| Crystal | Space group | Case | Method | Remark | Result |
|---|---|---|---|---|---|
| ferroelectric KDP (KH₂PO₄) | - | - | r2SCAN | - | largest shear thickness coupling k2 0.5 %; largest clamped film e31f 0.11 C/m²; largest harvesting figure 0.28 GPa |
| Hg₄BeSe₅ | I4̄, #82 | hole carriers | HSE06 + spin-orbit coupling | - | highest power factor over relaxation time (with a coefficient of at least 100 microvolt per K, 300 K) 6.0 ×10¹⁰ W/(m K² s); highest power factor over relaxation time (with a coefficient of at least 100 microvolt per K, 600 K) 21 ×10¹⁰ W/(m K² s) |
| kieserite-type MgSeO₄·H₂O | C2/c, #15 | hole carriers | r²SCAN + spin-orbit coupling | - | Seebeck coefficient at 300 K (doping 1e+18 per cm³) 661 μV/K; Seebeck coefficient at 300 K (doping 1e+19 per cm³) 463 μV/K; Seebeck coefficient at 300 K (doping 1e+20 per cm³) 271 μV/K; Seebeck coefficient at 300 K (doping 1e+21 per cm³) 119 μV/K |
| Ca₂NF | Fd3̄m, #227 | negative charge carriers (e⁻) | HSE06 + spin-orbit coupling | - | highest power factor over relaxation time (300 K) 2.7 ×10¹⁰ W/(m K² s); highest power factor over relaxation time (600 K) 7.4 ×10¹⁰ W/(m K² s); highest power factor over relaxation time (900 K) 18 ×10¹⁰ W/(m K² s) |
| CsNiCl₃ | P6₃/mmc, #194 | - | r²SCAN+U+rVV10 | - | energy of formation -1.61 eV per atom |
| YbCr₄Al₈ | I4/mmm, #139 | - | r2SCAN | - | net moment 0.00 μB per atom |
| Sc₃PdAu₂In₃ | P6̄2m, #189 | - | r2SCAN | without LO-TO splitting | top optical phonon 211 cm⁻¹ |
| Mo₃B₂ | P4/mbm, #127 | - | r2SCAN | - | mean linear thermal expansion at 300 K 6.0 ppm/K; mean linear thermal expansion from 300 to 1000 K 7.1 ppm/K; fully quasi harmonic thermal expansion at 300 K 6.2 ppm/K; electrons part of thermal expansion 0.1 ppm/K; mean Gruneisen parameter at 300 K 1.89; thermal pressure at 300 K 5.6 MPa/K |